{"formula": "Na2CsP", "sg": "R-3m, No. 166", "xc": "PBEsol", "remark": "without LO-TO splitting", "highest phonon wavenumber at q = 0 (without LO–TO splitting) [cm⁻¹]": 220}
{"formula": "GaGe", "sg": "Cm, No. 8", "xc": "HSE06", "atomic volume [Å³ per atom]": 21}